When tetragonal InAl2BN4 (P-42m) (under 7.5 GPa) is calculated with r2SCAN (remark: without LO-TO splitting), the ω_max(Γ) is 787 cm⁻¹.

We ran r²SCAN+D4 on Mg2Cd2Zn2Te5S (C2) and found that its electron effective mass m* is 0.15 m_e.